{"formula": "cleavage of the Si–O bond by aqueous OH⁻ in the Si(OSiH3)2(OCH3)-OSiH3 cluster model of SiO2", "case": "extra explicit waters: 3, etchant: 1 M, mechanism: associative", "xc": "ωB97M-V/C-PCM//B3LYP-D4", "remark": "this method missed its lab check", "overall free-energy barrier ΔG‡ (25 °C, largest climb from the reactants or any earlier minimum) [kJ/mol]": 51.2, "log10(k_Eyring/s⁻¹) per bond at 25 °C with 1 mol/L etchant": 3.8}